Calculated properties

Calculations on Sc₃GaO (Pmmm) with vdW-DF3-opt2 yield an average DOS within approximately ±0.2 eV of the Fermi level of 0.547 states/eV per atom and a relative energy E_rel (reference: Pm3̄m structure) of 93.60 meV atom⁻¹.
With HSE06, we obtain for RbCsSe (P4/nmm) a theoretical E_gap of 2.51 eV.
With OFR2, we obtain for PdAu₃ (Pmm2) a volume per atom of 16.5 Å3/atom.
Calculations on LuAsO₄ (P2/c) (keeping the LuVO₄ lattice) with RS-DDH yield a theoretical E_gap of 5.33 eV.
Calculations on Al2BAs3 (P3m1) with GLLB-SC yield a theoretical direct gap Eg,dir of 0.777 eV.
With HSE06, we obtain for NbAu (P4/nmm) an E_form of -0.12 eV per atom.
With HSE06, we obtain for GeAs₄STe₆ (P3̄m1) a theoretical direct gap Eg,dir of 0.588 eV.
Calculations on Ga₃BNAs₃ (Amm2) with PET-MAD-S 1.6 (machine-learned potential) yield a modulus of rigidity (Hill average) of 61.59 GPa, a polycrystalline Young's modulus (Hill) of 151.8 GPa, a ν (Hill average) of 0.232, an empirically estimated Vickers hardness of 9.301 GPa, a longitudinal wave speed cL in a polycrystal of 5.659 km s⁻¹ and a polycrystalline transverse sound velocity of 3.343 km s⁻¹.
Calculations on Li₇TaO₆ (R3) (+2.4% strain applied along the [0001] axis) with r2SCAN+D3(BJ)-ATM yield an average electronic part of the relative permittivity of 3.236, a n∞ (orientational average) of 1.799 and a birefringence n∥ − n⊥ relative to the optic axis of 0.058.
Calculations on Co₇Cu (Fm3̄m) with PBEsol yield a magnetization M of 1.40 μB/atom.
Calculations on KGaGe (P6₃/mmc) with PBEsol (remark: without LO-TO splitting) yield an ω_max(Γ) of 272 1/cm.
Calculations on NiPt2Fe (P4/mmm) with r2SCAN+rVV10 (remark: doubtful: the cell and its end members may not have kept one structure) yield a formation energy referenced to the Pm3̄m phases of Ni₃Fe and Pt₃Fe of -66.03 meV atom⁻¹.
Calculations on InGa₂N₂As (P3m1) ((101̄0) in-plane biaxial strain of +2.4%) with HISS yield a volume per atom of 16.3 Å3/atom.
With HSE06, we obtain for MgZn3S3Te (P3m1) a theoretical E_gap of 1.44 eV.
Calculations on Zr3Pt4P4 (I-42m) with HISS yield a theoretical E_gap of 1.56 eV.
Calculations on CaMgTe₂ (R3̄m) with PBEsol yield an elastic modulus C13 of 29.55 GPa, an elastic modulus C33 of 77.44 GPa, an elastic modulus C44 of 30.33 GPa, a ν (Hill average) of 0.251, a longitudinal wave speed cL in a polycrystal of 4.165 km s⁻¹ and a polycrystalline transverse sound velocity of 2.401 km s⁻¹.